formula & symmetry & method & remark & harmonic mean of the directional hole effective masses [m_e] \\
\hline
RbMgAuS2 & Cmme & PBEsol & doubtful & 0.430 \\